First-principles data

* AgPd3Se6 (space group P2_1/m): r²SCAN formation energy per atom -0.24 eV per atom
* Ca3Ag3P (space group Cmcm): r²SCAN ratio of absorption cross-section to particle volume for a small sphere suspended in water at wavelengths of 400 to 700 nm 33 μm²/μm³, ratio of absorption cross-section to particle volume for a small sphere suspended in water at wavelengths of 700 to 1350 nm 5.5 μm²/μm³
* Y2Fe5Ni3B2 (space group P6mm): r²SCAN density of states at the Fermi energy 0.39 per eV per atom
* L12 TiPd3: r²SCAN mean Bader effective charge Q_B of Ti 1.58 e, mean Bader effective charge Q_B of Pd -0.53 e
* SrRuIrP2 (space group I-4m2): r²SCAN N(E_F) including spin-orbit coupling 0.29 per eV per atom
* Ho5NiPb3 (space group P6_3/mcm): r²SCAN V_zz(Ni) -2.25 ×10²¹ V/m², nickel electric field gradient (EFG) asymmetry parameter 0.00, absolute value of the nuclear quadrupole coupling constant of nickel 8.80 MHz, max. NQR freq. (Ni) 4.40 MHz, V_zz(Pb) 29.6 ×10²¹ V/m², lead electric field gradient (EFG) asymmetry parameter 0.30
* Na2NiIO6 (space group C2/m): r²SCAN formation energy per atom -0.95 eV per atom
* TaNi2P (space group Pnma): r²SCAN interband part of Im ε(ω) at a photon energy of 0.5 eV 48, interband part of Im ε(ω) at a photon energy of 0.75 eV 50, interband part of Im ε(ω) at a photon energy of 1 eV 47, interband part of Im ε(ω) at a photon energy of 1.25 eV 33, interband part of Im ε(ω) at a photon energy of 1.5 eV 26, interband part of Im ε(ω) at a photon energy of 2 eV 25
* K3Na(SO3)2 (space group P-3m1): r²SCAN E(VB) − E(VB−1) 0.15 eV
* ScNb5Mo6 (space group Immm): r²SCAN real part of the relative permittivity at 633 nm -4.0, imaginary part of the dielectric function at 633 nm 19
* LaHfTiIr2 (space group I-4m2): r²SCAN energy width ΔE of the hyperbolic window 0.00 eV, average interband ε₂ between 800 and 2500 nm 28
* LaSc2Fe (space group P4/mmm): r²SCAN V_zz(La) -18.6 ×10²¹ V/m², lanthanum electric field gradient (EFG) asymmetry parameter 0.00, absolute value of the nuclear quadrupole coupling constant of lanthanum 92.6 MHz, max. NQR freq. (La) 19.8 MHz, V_zz(Sc) 0.46 ×10²¹ V/m², scandium electric field gradient (EFG) asymmetry parameter 0.00
* Ba2AuAs2 (space group C2/m): r2SCAN+rVV10 interband part of Im ε(ω) at a photon energy of 0.5 eV 4.7, interband part of Im ε(ω) at a photon energy of 0.75 eV 3.6, interband part of Im ε(ω) at a photon energy of 1 eV 3.2, interband part of Im ε(ω) at a photon energy of 1.25 eV 6.1, interband part of Im ε(ω) at a photon energy of 1.5 eV 10, interband part of Im ε(ω) at a photon energy of 2 eV 13
* Mn2FeIrP2 (space group Pmc21): r²SCAN intraband plasma frequency 1.63 eV, root mean square (RMS) electron velocity on the Fermi surface 1.45 ×10⁵ m/s, ρ_0λ product 31.4 ×10⁻¹⁶ Ω m², lowest plasma frequency ω_p 0.57 eV, maximum plasma frequency 2.11 eV, best-axis ρλ 20.1 ×10⁻¹⁶ Ω m²
* CsCeHg2Br8 (space group P-1): r2SCAN+rVV10 width of the fully spin-polarized energy window below the VBM 1.59 eV, energy of the other spin channel's band edge above the conduction band minimum 0.01 eV
* MnZn6Al (space group P4/mmm): r²SCAN V_zz(Mn) -0.66 ×10²¹ V/m², manganese electric field gradient (EFG) asymmetry parameter 0.16, absolute value of the nuclear quadrupole coupling constant of manganese 5.31 MHz, max. NQR freq. (Mn) 1.58 MHz, V_zz(Al) 0.52 ×10²¹ V/m², aluminum electric field gradient (EFG) asymmetry parameter 0.63